DFT results

orthorhombic HfO4Ti (Pca2_1, no. 29) by HSE06 hybrid DFT => theoretical band gap 4.39 eV; vs expt.: HfO4Ti (orthorhombic, Pbcn): optical gap = 3.42 eV (film, annealed, indirect allowed transition, XPS Hf:Ti 0.38:0.62, optical absorption)
orthorhombic Au2Zn3 (Cmcm, no. 63) by r2SCAN+rVV10 => theoretical band gap 0.00 eV
tetragonal O6RbSbU (P4_1, no. 76) by HSE06 hybrid DFT => theoretical band gap 3.51 eV
tetragonal La5PdSe4 (I4/mmm, no. 139) by r2SCAN+rVV10 => theoretical band gap 0.00 eV
tetragonal F2OPb2 (P4_2/nmc, no. 137) by G0W0 with spin-orbit coupling => theoretical band gap 4.65 eV
PbTeO3 (P41) by G0W0 with spin-orbit coupling => theoretical band gap 4.20 eV
tetragonal AlFeN2 (P-4m2, no. 115) by HSE06 hybrid DFT => theoretical band gap 1.89 eV
hexagonal Al3CaCuZn (P-6m2, no. 187) by r2SCAN meta-GGA => theoretical band gap 0.00 eV